Simulation summary

Formula, Symmetry, System, Theory, Remark, Result
β-Si3N4, P63/m, "C on Si's site next to interstitial O, charge -1, spin 1/2, about C1 symmetry", HSE06, this charge is never the stable one, sum of C atomic spin populations 0.00 electrons; sum of N atomic spin populations 0.98 electrons; sum of O atomic spin populations 0.00 electrons; sum of Si atomic spin populations 0.02 electrons
C, Fd-3m, "vacancy of C next to interstitial H, charge -2, spin 1/2, about Cs symmetry", DD-PBE0 on HSE06 geometries, -, sum of C atomic spin populations 0.95 electrons; sum of H atomic spin populations 0.04 electrons